Computed values

HSE06+D3 run on Al4Fe2Zn3Te12 (I-42m) finished: largest atomic moment = 3.63 μB, magnetisation = 0.00 T